Computed values

With HSE, we obtain for Ag2CdSiSe3Te in Cm (at 0.5 GPa) a distance from Te to its farthest first-shell neighbor of 2.822 Å and a volumetric strain of -1.029 %.
Calculations on monoclinic Cd1 Sn5 Te6 in C2/m (+3% [010] uniaxial strain) with r²SCAN yield a distance from Te to its farthest first-shell neighbor of 3.231 Å and an average Poisson strain of -0.917 %.
Calculations on orthorhombic Cd1 Cu2 Ge1 Se2 Te2 in Fmm2 (-2.4% [100] uniaxial strain) with r²SCAN yield a distance from Te to its farthest first-shell neighbor of 2.805 Å and an average Poisson strain of 0.781 %.
With r²SCAN, we obtain for orthorhombic Mo1 Re1 S2 Te2 in Imm2 a distance from Te to its farthest first-shell neighbor of 2.901 Å.
Calculations on monoclinic Hg1 S2 Te3 Zn4 in Cm (-2.25% (001) biaxial strain) with HSE yield a distance from Te to its farthest first-shell neighbor of 2.807 Å and an ε⊥ (normal to the (001) plane) of 2.186 %.
Calculations on triclinic C₈H₈O₂Te₂ in P1̄ (-1% (001) biaxial strain) with HSE06+D3 yield a distance from Te to its farthest first-shell neighbor of 2.121 Å.
With GGA-PBEsol, we obtain for monoclinic Bi4 Cr1 Te7 in C2/m (-0.8% (010) biaxial strain) a distance from Te to its farthest first-shell neighbor of 3.317 Å and an ε⊥ (normal to the (010) plane) of 0.730 %.
Calculations on AgTlMnTe2 in F222 (at 0.5 GPa) with HSE yield a distance from Te to its farthest first-shell neighbor of 2.822 Å and a volumetric strain of -1.811 %.
Calculations on monoclinic C4 Te6 in P2₁/c (at p = 2 GPa) with rVV10 yield a distance from Te to its farthest first-shell neighbor of 2.139 Å and a volumetric strain of -8.518 %.
Calculations on orthorhombic Ge3 Se1 Te2 in Pmmn (-1.2% [100] uniaxial strain) with r²SCAN yield a distance from Te to its farthest first-shell neighbor of 3.108 Å and an average Poisson strain of 0.214 %.
Calculations on monoclinic Ge2 Pt2 Se1 Te1 in P2₁ (+1% [010] uniaxial strain) with HSE yield a distance from Te to its farthest first-shell neighbor of 2.643 Å and an average Poisson strain of -0.196 %.
With HSE06+D3, we obtain for monoclinic ordered ZrSe₁.₅Te₀.₅ in C2/m (+1% [010] uniaxial strain) a distance from Te to its farthest first-shell neighbor of 2.908 Å and an average Poisson strain of -0.207 %.
Calculations on orthorhombic Bi1 S3 Sb3 Te3 in Imm2 (at p = 4 GPa) with r²SCAN yield a distance from Te to its farthest first-shell neighbor of 3.338 Å and a volumetric strain of -7.268 %.
With r²SCAN, we obtain for monoclinic Hg1 Pb2 Se3 Sn1 Te1 in Pm (at p = 3 GPa) a distance from Te to its farthest first-shell neighbor of 3.282 Å and a volumetric strain of -6.315 %.
Calculations on monoclinic Hf1 S1 Se2 Te1 Zr1 in Pm (-2.25% (100) biaxial strain) with r2SCAN+D3(BJ) yield a distance from Te to its farthest first-shell neighbor of 2.889 Å and an ε⊥ (normal to the (100) plane) of 1.151 %.
With GGA-PBEsol, we obtain for monoclinic Cr1 In1 Te4 in P2/m (-3% [010] uniaxial strain) a distance from Te to its farthest first-shell neighbor of 3.149 Å and an average Poisson strain of 0.924 %.
With r2SCAN+D3(BJ), we obtain for monoclinic Ga5 In1 Se3 Te3 in Cm (+0.5% (001) biaxial strain) a distance from Te to its farthest first-shell neighbor of 2.820 Å and an ε⊥ (normal to the (001) plane) of -0.114 %.
With r2SCAN+D3(BJ), we obtain for monoclinic ordered WSe₁.₂₅Te₀.₇₅ in Cm (+1.2% [010] uniaxial strain) a distance from Te to its farthest first-shell neighbor of 2.719 Å and an average Poisson strain of -0.217 %.
With r²SCAN, we obtain for orthorhombic Pb1 Sn2 Te4 Zn1 in Pmm2 (at p = 1 GPa) a distance from Te to its farthest first-shell neighbor of 3.367 Å and a volumetric strain of -3.381 %.
With HSE, we obtain for monoclinic Cd3 S1 Te4 Zn2 in Cm (at p = 2 GPa) a distance from Te to its farthest first-shell neighbor of 2.811 Å and a volumetric strain of -3.942 %.
Calculations on orthorhombic Cd2 Pb1 S1 Te2 in Imm2 (+0.5% (001) biaxial strain) with HSE yield a distance from Te to its farthest first-shell neighbor of 3.120 Å and an ε⊥ (normal to the (001) plane) of -0.716 %.
Calculations on triclinic C₆H₈B₂Te₄ in P1̄ (at p = 1 GPa) with HSE06+D3 yield a distance from Te to its farthest first-shell neighbor of 1.668 Å and a volumetric strain of -12.14 %.
Calculations on K2In2S3Te in C2 (-1% biaxial strain in the (010) plane) with HSE yield a distance from Te to its farthest first-shell neighbor of 2.786 Å and an ε⊥ (normal to the (010) plane) of 0.757 %.
Calculations on orthorhombic ordered HgSe₀.₁₂₅Te₀.₈₇₅ in Pmm2 (+2.4% (001) biaxial strain) with r²SCAN yield a distance from Te to its farthest first-shell neighbor of 2.880 Å and an ε⊥ (normal to the (001) plane) of -3.524 %.
With HSE, we obtain for orthorhombic Be1 Mg2 Se1 Te2 in Imm2 (-2.4% (010) biaxial strain) a distance from Te to its farthest first-shell neighbor of 2.432 Å and an ε⊥ (normal to the (010) plane) of 1.896 %.
With r²SCAN, we obtain for monoclinic Ag10 S1 Se1 Te4 in C2 (at p = 6 GPa) a distance from Te to its farthest first-shell neighbor of 3.194 Å and a volumetric strain of -13.32 %.
With r2SCAN+rVV10, we obtain for monoclinic Mo3 Re1 Se4 Te4 in Pm (-0.5% [010] uniaxial strain) a distance from Te to its farthest first-shell neighbor of 2.764 Å and an average Poisson strain of 0.137 %.
With HSE06+D3, we obtain for orthorhombic Sn1 Te4 Zr1 in Cmc2₁ a distance from Te to its farthest first-shell neighbor of 3.070 Å.
Calculations on Pd3Te8 in R-3 (+2.4% uniaxial strain along [0001]) with r²SCAN (remark: doubtful) yield a distance from Te to its farthest first-shell neighbor of 3.224 Å.
Calculations on orthorhombic Be1 Se1 Te1 Zn1 in Pmm2 (-1% (010) biaxial strain) with r²SCAN yield a distance from Te to its farthest first-shell neighbor of 2.580 Å and an ε⊥ (normal to the (010) plane) of 0.619 %.
Calculations on MgCdZnHgTe4 in Pmm2 (-2% uniaxial strain along [010]) with r²SCAN yield a distance from Te to its farthest first-shell neighbor of 2.831 Å and an average Poisson strain of 0.629 %.
With r²SCAN, we obtain for orthorhombic Ge2 Sc7 Te2 in Imm2 a distance from Te to its farthest first-shell neighbor of 3.057 Å.